Simulation summary

| compound | symmetry | functional | result |
|---|---|---|---|
| La4PdAl | P2_1/m | DFT-r2SCAN | field gradient Vzz (Pd) -13.1 ×10²¹ V/m²; field gradient's asymmetry (Pd) 0.91; quadrupole coupling size (Pd) 209 MHz; highest NQR line (Pd) 56.2 MHz; field gradient Vzz (Al) 0.65 ×10²¹ V/m²; field gradient's asymmetry (Al) 0.89 |
| C11H10ClN3O | P-1 | r2SCAN+rVV10 | volume 9.8 Å³/atom |
| AgInSnSe4 | Imma | r2SCAN+rVV10 | gap slope with pressure 44.9 meV/GPa; calculated gap slope with log volume -2.81 eV; calculated least direct gap slope with log volume -3.13 eV; hydrostatic bulk modulus 62.5 GPa |
| La2Ni3GaSn4 | P-4m2 | DFT-r2SCAN | states at the Fermi level per eV per atom of its element (La 5d) 0.54; states at the Fermi level per eV per atom of its element (La 4f) 0.088; states at the Fermi level per eV per atom of its element (Ni 3d) 0.44; states at the Fermi level per eV per atom of its element (Ga 4s) 0.054; states at the Fermi level per eV per atom of its element (Ga 4p) 0.15; states at the Fermi level per eV per atom of its element (Sn 5s) 0.030 |
| Pd4Au3Ga | I4/mmm | DFT-r2SCAN | resistivity times mean free path along worst axis 24.7 ×10⁻¹⁶ Ω m² |
| Ca3IrO6 | R-3 | DFT-r2SCAN | bulk modulus 115 GPa |
| Rb5CuO2Te | P4/mmm | r2SCAN+rVV10 | energy of formation -1.20 eV/atom |
| SrHfPd2 | P4/mmm | DFT-r2SCAN | energy of formation -0.62 eV/atom |